{"compound": "film of Cr2AlC (10-10) on WSi2 (101)", "method": "r2SCAN+rVV10", "work of separation [J/m²]": 2.13, "shortest distance across [Å]": 2.30, "contact potential [eV]": -0.73}
{"compound": "BaSe3 (001)/CaO (100)", "method": "r2SCAN+rVV10 with HSE06 band edges", "valence offset (film less substrate) [eV]": -0.53, "conduction offset (film less substrate) [eV]": -3.98}